According to r2SCAN-D4//ωB97X-D3(BJ), the reactant complex of the gas-phase ligand exchange Co(Me-amd)2 + Zn(C2H5)2 → Co(Me-amd)(C2H5) + Zn(Me-amd)(C2H5) (quartet; Me-amd: N,N'-dimethylacetamidinate) (remark: not checked against measurements) has an enthalpy change from the free reactants at 298 K of -59.3 kJ/mol.

According to HSE06 hybrid DFT, Pt on Sc's site in cubic Sc2O3 in Ia-3 (on the 24d site with 6 O neighbours at a mean 2.12 Å) (remark: spin-orbit coupling matters here, and is left out; less sure for a partly filled d or f shell; a charge may not be stable; the carriers may be the host's own; the host's gap may be too narrow) has a trap level Et − Ev (2+/3+) of 0.00 eV and a trap depth Ec − Et (2+/3+) of 5.71 eV.

According to rev-vdW-DF2, the reaction Cu(cod)* → Cu* + cod* on Al/Cu-terminated θ-CuAl2(101) (cod: 1,5-cyclooctadiene) (remark: the saddle has no imaginary mode on a rigid slab; an earlier saddle may be higher) has a dTS(Cu-C), breaking bond of 3.16 Å, a total net Bader charge of the adsorbed species in the TS geometry of -0.90 e and a ZPVE correction to the forward barrier height of 0.00 eV.

According to r2SCAN+rVV10, strontium and tantalum co-doped tetragonal-phase HfO2 (P42/nmc), at 6.25% and 12.5% of cation sites, respectively (no applied stress, one SQS realization with cell contents Hf26Ta4Sr2O64) (remark: not checked against measurements; the tetragonal cell is distorted, and is tetragonal only on average) has a polycrystalline bulk modulus in the Hill approximation of 231 GPa and a Hill-averaged shear modulus of 82 GPa.

According to r2SCAN+rVV10, Pca2₁ Hf0.5Zr0.5O2 with 6.25% Lu on cation sites, compensated by vacancies on 1.56% of O sites ((111) film, εxx = εyy = +2%, single SQS cell (Hf15Zr15Lu2O63), lowest unconstrained switching pathway found, 32 f.u. switched) (remark: not checked against measurements) has a ferroelectric switching barrier of 23.1 meV per formula unit.

According to rev-vdW-DF2, adsorbed NO on a molybdenum (110) surface already covered with 1.7 ethylbenzene molecules per square nanometer (1.75 nm² cell, PhEt: ethylbenzene) (remark: the search may have missed a lower arrangement of the layer) has a shortest N-Mo distance (adsorbate N, surface Mo) of 1.99 Å, a shortest O-Mo distance (adsorbate O, surface Mo) of 2.07 Å and an intra-adsorbate N–O bond length of 1.47 Å.

According to r2SCAN+rVV10, one Xe atom in amorphous GeSe2 network (at the bottleneck of one simulation cell, centered 2.5 Å from the nearest atom of the unperturbed glass, shortest guest–host contact Xe···Se 3.16 Å) (remark: a learned potential made the glass; the top is approximate, as no saddle converged) has a hop length d over the migration barrier of 5.7 Å, a largest net atomic displacement in the glass network on barrier crossing of 1.3 Å, an Em of that single hop from its higher-energy site (coarser settings) of 0.47 eV and a saddle-point energy of that single hop relative to its lower-energy endpoint (lower-precision settings) of 1.55 eV.

According to HSE06 ΔSCF on r2SCAN+rVV10 geometries, a surface O atom (bonded to H and 2 Zn; accepting an H bond from O; 0.3 Å above the adsorbate-free surface's top heavy atom) beside reacted HCl (split into Cl (on Zn) and H (on O)) on hydroxylated wz-ZnO(0001) (5.6 μ-OH nm⁻²) (adsorbate coverage of 0.92 per nm²) (remark: its lab check passed, but had no case like this; the slab has an unscreened polarization field; the slab's own field lowers the top's lines by roughly 0.2 eV against the substrate's; other products may be lower) has an O 1s BE (vs. E_vac of the adsorbate-free surface, one-point calibration to experiment) of 534.67 eV and a ΔBE(O 1s) vs. the substrate peak of 1.56 eV.

According to r2SCAN meta-GGA, an interstitial S atom (S_i) in hexagonal tantalum nitride in P-6m2, #187 (ground-state site, kick-out geometry with S on the N site, S neighbors: 6 Ta and 4 N, matrix N shifted off-lattice) has a closest S-Ta contact of 2.27 Å, a closest S-N contact of 2.30 Å and a distance from S to the nearest ideal N lattice site (vacant) of 0.08 Å.

According to r2SCAN+rVV10, a shorted capacitor of tetragonal (P42/nmc) HfO2 (100) between O-ended IrO2(100) electrodes (8 cation planes thick, clamped to the polar phase's lattice, pseudocubic indices, fourfold axis in the plane along the polar phase's long axis, rutile IrO2 strained to fit the film, abrupt single-domain model) (remark: not checked against measurements; the electrode is strained by up to 5.1%; the film didn't stay uniform, so its phase and any polarization are only the starting ones; an electrode reconstructed; the reference film became distorted at an interface) has an E − E_polar for the same capacitor stack of -4 meV per formula unit.

At the HSE06 hybrid DFT level, Si-site Co (CoSi) in zinc-blende silicon carbide (total magnetic moment 3 μB for q = 0 and 4 μB for q = -1, metastable configuration at q = 0) (remark: the spin is unsure) shows a trap level Et − Ev (−/0) of 0.94 eV and a trap depth Ec − Et (−/0) of 1.28 eV.

According to rev-vdW-DF2, the band of the Mo-C stretch of C bonded to Mo and O (mixed with the skeletal bend at C bonded to Mo and O; 2 modes per cell) at the reacting site after the step Mo(CO)6 → Mo(CO)5* + CO* on clean W(110) surface (1.1 nm² per periodic cell) (remark: the product may have lower forms) has an average bond length for the stretching mode of 2.053 Å.

According to PBE0-D3(BJ) on r2SCAN+rVV10 geometries, one N2 molecule in amorphous MgSiO3 (at one cell's lowest site, centred 2.3 Å from the nearest atom of the undisturbed glass, closest contact N to Mg 2.39 Å) (remark: not checked against measurements; a learned potential made the glass; bonds of the glass change) has a solution energy (relative to the free gas, negative if bound) of 0.28 eV.

According to PBE0-D3(BJ) on r2SCAN+rVV10 geometries, the reaction Nb-O + HBr → Nb-Br + H-O of one molecule with one Nb-O bond in amorphous Nb2O5 network (single reaction site picked for a low TS: breaking bond 2.09 Å, first shell of attacked Nb 5 O, first shell of leaving O 2 Nb, angle at leaving atom 127°) (remark: a learned potential made the glass) has a theoretical HOMO–LUMO gap at Γ of the initial molecule-free cell of 5.09 eV.

At the rev-vdW-DF2 level, CHCHCCHCHCHCCH(ads) → CHCCHCHCHCCH(ads) + CH(ads) on Rh(100) (remark: not checked against measurements) shows a reaction energy at infinite separation of the adsorbed species of -0.56 eV.

At the DD-RSH-CAM level, B-site Re (ReB) in monoclinic Al7 B1 N8 in Cm, #8 (ordered alloy) shows a most positive stable charge of 4 e.

At the r2SCAN+rVV10 level, the etch step Cl(g) → Cl (on its neighbour Si), with none of the surface's bonds parted (the first reaction of Cl• near the Si-Si back bond of (*Si)2SiF2; once the site has reacted with 1 F2) on (2×1)-reconstructed Si(100) carrying one F on every dimer atom (1.18 nm² slab cell) (remark: its electronic state is in doubt; the etchant has already bound at the start; the saddle may be that of another motion) shows a silicon-chlorine distance in the transition-state geometry, for the bond that forms of 2.57 Å and a lower bound on the imaginary frequency of the transition state of 141 cm⁻¹.

According to binary-encounter-Bethe (BEB) theory on G0W0 levels//ωB97X-D3(BJ), gaseous RhCp(CO)(PF3) (name: carbonyl(cyclopentadienyl)(trifluorophosphine)rhodium) (remark: not checked against measurements) has a total electron-impact ionization cross section at 8 eV of 0.0574 Å², a total electron-impact ionization cross section at 10 eV of 0.693 Å², a total electron-impact ionization cross section at 12 eV of 1.95 Å², a total electron-impact ionization cross section at 15 eV of 4.16 Å², a total electron-impact ionization cross section at 20 eV of 9.04 Å² and a total electron-impact ionization cross section at 30 eV of 17.1 Å².

At the LAK with a full core hole on r2SCAN geometries level, an O atom (of a hydroxyl; neighbours Ga at 1.86 Å (which has 4 O), Zn at 2.02 Å (4 O); H at 0.986 Å; 0.99 Å from the defect) at interstitial H (charge +1; as a hydroxyl; nearest metals Ga at 2.3 Å, Ga at 2.3 Å, Zn at 2.4 Å, Ga at 2.7 Å and Zn at 3.0 Å) in amorphous Ga-Zn oxide (Ga:Zn = 1:1) (1 eV broadening, energy scale calibrated to ZnO's measured peak) (remark: such values missed their lab check; a learned potential made the glass; includes a lasting rearrangement of the glass) shows an O K-edge absorption threshold (taken at a cross-section of 0.25 Mb) of 533.87 eV, a spectral centroid Ec of the oxygen K-edge absorption in the range 528 to 548 eV of 539.50 eV, a location of the 1st of 2 maxima in the O K-edge absorption cross-section of 536.9 eV and an O K-edge absorption peak energy (2nd of 2 peaks) of 538.8 eV.

At the r2SCAN molecular dynamics level, the recoil ejection of Al from the surface of initially bare Al(111), then modified (added O: 7.3 per nm²) (kick along the outward normal to the Al atom, which has 8 Al-Al and 2 Al-O bonds to the surface and lies 0.70 Å below the highest atom, 0.83 nm² cell at 0 K, one trajectory after a recoil of 7.078 eV) shows a peak restoring force on Al of 2.25 eV/Å, an Al height change z − z0 at the peak restoring force of 2.23 Å, a zenith angle of the direction of travel as the ejected Al clears the surface of 28 °, a kinetic energy of Al parallel to the surface at the moment of escape of 0.12 eV, an Ek(slab) when the Al gets clear of the surface of 0.63 eV and a maximum substrate atom displacement at the moment of Al escape of 1.03 Å.

According to LAK on r2SCAN geometries, an O atom (neighbours Zn at 1.90 Å (which has 4 O), Zn at 1.92 Å (4 O), Zn at 1.96 Å (4 O), Zn at 2.16 Å (4 O); 3.8 Å from the defect) at an O vacancy holding one H (charge -1; as H on metal; the missing O was bonded to 2 In and 2 Zn; nearest metals Zn at 1.9 Å, In at 1.9 Å, Zn at 2.4 Å, In at 2.6 Å and Zn at 3.0 Å) in amorphous InZnO_x (In/Zn = 1/2) (remark: such values missed their lab check; a learned potential made the glass; it may ionize in a larger cell; metals trap two of the electrons, and in HSE06 such forms are almost never as stable as charge +1) has a C_Q(¹⁷O) of 2.91 MHz and a quadrupole asymmetry parameter η of 0.53.

At the rev-vdW-DF2 level, RuCl4 adsorbed on Ru(0001) with a precoverage of 7.9 NH nm⁻² (slab cell with a surface area of 1.02 nm²) shows a shortest Ru(adsorbate)–Ru(surface) bond length of 2.52 Å, a shortest Cl-Ru distance (adsorbate Cl, surface Ru) of 2.47 Å and a maximum Ru–Cl bond distance in the adsorbate of 2.40 Å.

At the G0W0@ωB97X-D3(BJ)//ωB97X-D3(BJ) level, gaseous GaMe3(thf) (name: trimethyl(tetrahydrofuran)gallium) (remark: not checked against measurements) shows a BE of occupied level 8 (levels counted from the highest, degeneracies grouped) of 15.0 eV, a BE of occupied level 9 (levels counted from the highest, degeneracies grouped) of 15.6 eV, a BE of occupied level 10 (levels counted from the highest, degeneracies grouped) of 15.7 eV, a BE of occupied level 11 (levels counted from the highest, degeneracies grouped) of 17.7 eV, a BE of occupied level 12 (levels counted from the highest, degeneracies grouped) of 20.4 eV and a BE of occupied level 13 (levels counted from the highest, degeneracies grouped) of 20.4 eV.

According to HSE06 hybrid DFT, V_N + F near the Si2N2O/Si(001) interface (z = 0.2 Å into Si, with z = 0 at interface 1) (remark: one site in one model; not checked against measurements) has an Eb(F) at constant q = 0 (vs. free F atom, Eb > 0 means bound) of 5.10 eV, an Eb(F) at constant q = -1 (vs. free F atom, Eb > 0 means bound) of 4.01 eV and a binding energy relative to an isolated F atom with the Fermi level at the Si conduction band minimum (positive = bound) of 4.74 eV.

According to rev-vdW-DF2, an ordered monolayer of the phosphonic acid C2H7O3P (R-PO(OH)2 → RPO3H* + ½ H2, R = ethyl) on bare Au(111) surface (3.92 molecules/nm², 2 per cell) (remark: not checked against measurements; without the herringbone reconstruction) has an average reaction energy per adsorbate (uncoated surface and gas as reference, negative = favourable) of -0.52 eV, an areal reaction energy ΔE/A (uncoated surface and gas as reference, ΔE < 0 favorable) of -2.0 eV/nm² and a bare-surface work function Φ0 of 5.49 eV.

According to rev-vdW-DF2, atomic Cl adsorbed on Si-terminated PtSi(011) (axes b < a < c) precovered with 10.1 F per nm² (1.58 nm² cell) (remark: the surface itself rearranges; the layer rearranges into a higher form than its reference, and a lower one may exist; an adsorbed state may be short-lived; the layer has a lower arrangement that the search missed; may include a further rebuilding of the surface) has a net Bader charge of the adsorbate of -0.67 e, an adsorption-induced work function change of -0.27 eV and a highest adsorbate normal-mode frequency (harmonic approximation) of 358 cm⁻¹.

At the RPBE//rev-vdW-DF2 level, the reaction Ti(CH2)(CH3)Cp2* → Ti(CH3)Cp2* + CH2* on N/Ti-terminated TiN(100) (remark: this method puts whole depositions too far uphill) shows a reaction energy at infinite separation of the adsorbed species of 1.31 eV.

According to r2SCAN ΔSCF on r2SCAN+rVV10 geometries, a surface O atom (bonded to Si, and to P of the adsorbate; 0.4 Å below the adsorbate-free surface's top heavy atom) beside the adsorbed product of the step O-H* + P(NMe2)3 → O-P(NMe2)2* + HNMe2 on SiO2(101) (α-cristobalite, single SiOH: 4.9 nm⁻²) (adsorbate coverage of 0.61 per nm²) (remark: its lab check passed, but had no case like this; the product may have lower forms) has an O 1s BE (vs. E_vac of the adsorbate-free surface, one-point calibration to experiment) of 538.03 eV, a ΔBE(O 1s) vs. the substrate peak of 0.06 eV, an O 1s initial-state shift vs. the substrate line of 0.46 eV and a final-state component of the O 1s CLS (referenced to the substrate line) of -0.40 eV.

According to r2SCAN on r2SCAN+rVV10 geometries, a surface O atom (bonded to O and 2 In; 1.2 Å below the adsorbate-free surface's top heavy atom) beside reacted F2 (split into 2 × F (on In)) on In2O3(111) (bixbyite, clean surface) (adsorbate coverage of 0.56 per nm²) (remark: other products may be lower) has a ground-state partial charge on O from Bader analysis of -0.74 e.

At the LAK on r2SCAN geometries level, a Ga atom (bonded to 4 O at 1.80 to 1.88 Å) in amorphous In-Ga-Zn oxide (In:Ga:Zn = 1:3:6) (defect-free, quenched sample 8) (remark: such values missed their lab check; a learned potential made the glass) shows a C_Q (e²qQ/h) of ⁷¹Ga of -15.6 MHz.

At the DFT (PBEsol) level, Ni72Al18O10 with an amorphous structure (melt-quenched, ferromagnetic initial moments) (remark: its elements have begun to separate, so it may depend on the cell's size; a learned potential made the glass) shows a mean magnitude of the local magnetic moments of 0.22 μB and a largest local magnetic moment magnitude of 0.62 μB.

According to rev-vdW-DF2, cyclo[CH2CH2CH2CH2CH2CH2CHCH] adsorbed on Ir(100) has a ΔE_ZPE upon adsorption of -0.02 eV, a net Bader charge of the adsorbate of -0.02 e, a change in work function due to adsorption of one adsorbate per 1.19 nm² of -0.91 eV and a highest adsorbate normal-mode frequency (harmonic approximation) of 2973 cm⁻¹.